DFT results

Crystal, Symmetry, Theory, Remark, Highest zone-center phonon [cm⁻¹]
Ag4Li2InGa, P4/mmm, HSE06, without LO-TO splitting, 331
trigonal In3GaNAs3, "P3m1, trigonal", PET-OMat-S (machine-learned potential), without LO-TO splitting, 468
rhombohedral Sn2Ge5Pb, "R3m, rhombohedral", PBEsol, without LO-TO splitting, 259
Al3Ni2, Cmmm, HSE06, without LO-TO splitting, 372